First-principles data

## CaLaMn4Ge4 (space group P4/mmm, No. 123)
HSE06 hybrid DFT results
electronic DOS in a window of about ±0.2 eV centered on the Fermi energy: 0.241 states/eV per atom
spin polarization near the Fermi level: -21.48 %
largest on-site spin moment: 4.275 μB

## Mo2Sn2C (space group P6_3/mmc, No. 194)
AM05 results
electronic DOS in a window of about ±0.2 eV centered on the Fermi energy: 0.506 states/eV per atom

## SbAlBP3 (space group Imm2, No. 44)
EV93 results
electronic DOS in a window of about ±0.2 eV centered on the Fermi energy: 0.189 states/eV per atom

## CePt4In (space group F-43m)
r2SCAN meta-GGA results
electronic DOS in a window of about ±0.2 eV centered on the Fermi energy: 0.755 states/eV per atom